Computed values

SiO₂ on Si₀.₇₅Ge₀.₂₅(110) strained to the silicon lattice, Si dangling bond (backed by three Si, a centre of the Pb family) near the interface, 0.9 Å into the Si0.75Ge0.25 from interface 1, total charge +1, reaction: Si-H + H in a bond of the channel → bare Si + H2 by r2SCAN + harmonic transition-state theory (remark: one path at one site in one model; only H's modes are counted; no tunnelling; the same calculation in HSE06 missed its lab check) -> forward H/D kinetic isotope effect at 125 °C 2.1, forward H/D kinetic isotope effect at 400 °C 1.7, k_r,H/k_r,D at 125 °C 2.3, k_r,H/k_r,D at 400 °C 2.1
an O vacancy near the interface of orthorhombic Hf0.5Zr0.5O2(100) on amorphous SiO2, 1.8 Å into the orthorhombic Hf0.5Zr0.5O2 from interface 2, total charge +1, reaction: H in the O vacancy → the vacancy + H on a nearby anion by r2SCAN + harmonic transition-state theory (remark: one path at one site in one model; an end point may not be fully relaxed; the path dips below its start; only H's modes are counted; no tunnelling; not checked against measurements) -> forward H/D kinetic isotope effect at 125 °C 1.7, forward H/D kinetic isotope effect at 400 °C 1.5
Si₄O₅N₂/Si(001), Si dangling bond (backed by three Si, a centre of the Pb family) near the interface, 0.9 Å into the Si from interface 1, total charge 0, reaction: Si-H → bare Si + H on a nearby anion by r2SCAN + harmonic transition-state theory (remark: one path at one site in one model; only H's modes are counted; no tunnelling; the same calculation in HSE06 missed its lab check) -> forward H/D kinetic isotope effect at 125 °C 2.0, forward H/D kinetic isotope effect at 400 °C 1.7, k_r,H/k_r,D at 125 °C 4.4, k_r,H/k_r,D at 400 °C 2.5
O vacancy near the interface of amorphous SiO2 on rutile SnO2(101), 0.3 Å into the rutile SnO2 from interface 1, total charge +1, reaction: H in the O vacancy → the vacancy + H on a nearby anion by r2SCAN + harmonic transition-state theory (remark: one path at one site in one model; only H's modes are counted; no tunnelling; not checked against measurements) -> forward H/D kinetic isotope effect at 125 °C 1.8, forward H/D kinetic isotope effect at 400 °C 1.5
a-Al₂O₃/a-InGaZnO₄ interface with a nearby oxygen vacancy, 0.2 Å into the amorphous InGaZnO4 from interface 1, total charge +1, reaction: H in the O vacancy → the vacancy + H on a nearby anion by r2SCAN + harmonic transition-state theory (remark: one path at one site in one model; only H's modes are counted; no tunnelling; not checked against measurements) -> forward H/D kinetic isotope effect at 125 °C 1.9, forward H/D kinetic isotope effect at 400 °C 1.6
ordinary oxygen site in the vicinity of the interface of amorphous HfO₂ on amorphous InGa₃Zn₂O₈, 3.0 Å into the amorphous HfO2 from interface 2, total charge +1, reaction: O-H → H on another O, sought towards the channel's middle by r2SCAN + harmonic transition-state theory (remark: one path at one site in one model; only H's modes are counted; no tunnelling; not checked against measurements) -> forward H/D kinetic isotope effect at 125 °C 3.5, forward H/D kinetic isotope effect at 400 °C 2.3, k_r,H/k_r,D at 125 °C 3.6, k_r,H/k_r,D at 400 °C 2.4
Si dangling bond (two Si and one O back bonds) near the interface of HfO₂ on Si(001) with a SiO₂ interlayer, 0.6 Å into the Si from interface 1, the upper (001) face of Si against SiO2, total charge 0, reaction: Si• + HCl → Si-Cl + H by r2SCAN + harmonic transition-state theory (remark: one path at one site in one model; the released atom ends up bonded, not free; only H's modes are counted; no tunnelling; not checked against measurements) -> forward H/D kinetic isotope effect at 125 °C 3.7, forward H/D kinetic isotope effect at 400 °C 2.2
ordinary oxygen site in the vicinity of the interface of amorphous Al₂O₃ on amorphous In₃GaZn₂O₈, 2.1 Å into the amorphous Al2O3 from interface 2, total charge +1, reaction: O-H → H on another O, sought towards the channel's middle by r2SCAN + harmonic transition-state theory (remark: one path at one site in one model; only H's modes are counted; no tunnelling; not checked against measurements) -> forward H/D kinetic isotope effect at 125 °C 3.0, forward H/D kinetic isotope effect at 400 °C 2.0
a-HfO₂/a-In₃GaZn₂O₈ interface with a nearby oxygen vacancy, 0.5 Å into the amorphous In3GaZn2O8 from interface 1, total charge +2, reaction: H in the O vacancy + H on a nearby anion → the vacancy + H2 by r2SCAN + harmonic transition-state theory (remark: one path at one site in one model; the reactants have a lower arrangement; only H's modes are counted, with one too many at the saddle; no tunnelling; not checked against measurements) -> forward H/D kinetic isotope effect at 125 °C 2.3, forward H/D kinetic isotope effect at 400 °C 1.6
regular Si-Si bond near the interface of SiO2 on relaxed Si0.25Ge0.75(001), 0.7 Å into the Si0.25Ge0.75 from interface 2, total charge +1, reaction: Si-H-Si → Si-Si + H on a nearby anion by r2SCAN + harmonic transition-state theory (remark: one path at one site in one model; only H's modes are counted; no tunnelling; not checked against measurements) -> forward H/D kinetic isotope effect at 125 °C 2.1, forward H/D kinetic isotope effect at 400 °C 1.7
DB_As (back bonds to two Ga) near the interface between Al₂O₃ and (001)-oriented GaAs with As termination, 0.7 Å into the GaAs from interface 1, the upper As-terminated (001) face of GaAs against Al2O3, total charge 0, reaction: As-H → bare As + H in a nearby bond by r2SCAN + harmonic transition-state theory (remark: one path at one site in one model; the bonds that change differ from those named; only H's modes are counted; no tunnelling; not checked against measurements) -> forward H/D kinetic isotope effect at 125 °C 2.4, forward H/D kinetic isotope effect at 400 °C 1.8, k_r,H/k_r,D at 125 °C 2.6, k_r,H/k_r,D at 400 °C 1.9
•N=Si2 center near the interface of Si₃N₄ on Si(001), 1.6 Å into the amorphous Si3N4 from interface 2, total charge 0, reaction: N• + H2 → N-H + H by r2SCAN + harmonic transition-state theory (remark: one path at one site in one model; the bonds that change differ from those named; the released atom ends up bonded, not free; a carrier stays in the bands, so the reacting atoms have another charge; only H's modes are counted; no tunnelling; not checked against measurements) -> forward H/D kinetic isotope effect at 125 °C 2.1, forward H/D kinetic isotope effect at 400 °C 2.0, k_r,H/k_r,D at 125 °C 4.1, k_r,H/k_r,D at 400 °C 2.4
an O vacancy near the interface of SiO2 on Si(001), 0.0 Å into the Si from interface 1, total charge +1, reaction: Si-H-Si → Si-Si + H on a nearby anion by r2SCAN + harmonic transition-state theory (remark: one path at one site in one model; more than one step, with one saddle converged; only H's modes are counted; no tunnelling; not checked against measurements) -> forward H/D kinetic isotope effect at 125 °C 2.8, forward H/D kinetic isotope effect at 400 °C 1.9, k_r,H/k_r,D at 125 °C 4.8, k_r,H/k_r,D at 400 °C 2.5
a-ZrO₂/a-Al₂O₃ interface with a nearby oxygen vacancy, 5.4 Å into the amorphous ZrO2 from interface 1, total charge +1, reaction: H in the O vacancy → the vacancy + H on a nearby anion by r2SCAN + harmonic transition-state theory (remark: one path at one site in one model; only H's modes are counted; no tunnelling; not checked against measurements) -> forward H/D kinetic isotope effect at 125 °C 1.6, forward H/D kinetic isotope effect at 400 °C 1.5
a regular In-O bond near the interface of amorphous HfO2 on amorphous InGaZn4O7, 0.7 Å into the amorphous InGaZn4O7 from interface 2, total charge 0, reaction: among the atoms of In-O + HF, a step that breaks Ga-F, Zn-O, Zn-O, Zn-O, O-Hf, Hf-O, Hf-O and O-H and forms Zn-F, Zn-O, Zn-O, O-Hf, O-Hf, Hf-O, Hf-O and O-H by r2SCAN + harmonic transition-state theory (remark: one path at one site in one model; a more direct path may be much lower; an end point may not be fully relaxed; may include a change elsewhere in the stack; more than one step, with one saddle converged; only H's modes are counted, with one too many at the saddle; no tunnelling; not checked against measurements) -> forward H/D kinetic isotope effect at 125 °C 1.2, forward H/D kinetic isotope effect at 400 °C 1.0, k_r,H/k_r,D at 125 °C 1.2, k_r,H/k_r,D at 400 °C 1.1
Ge_2O≡Ge dangling bond near the Ge(001)/Al₂O₃ interface, 0.3 Å into the Ge from interface 2, the lower (001) face of Ge against Al2O3, total charge 0, reaction: Ge-H → bare Ge + H in a nearby bond by r2SCAN + harmonic transition-state theory (remark: one path at one site in one model; only H's modes are counted; no tunnelling; not checked against measurements) -> forward H/D kinetic isotope effect at 125 °C 2.1, forward H/D kinetic isotope effect at 400 °C 1.7, k_r,H/k_r,D at 125 °C 1.7, k_r,H/k_r,D at 400 °C 1.5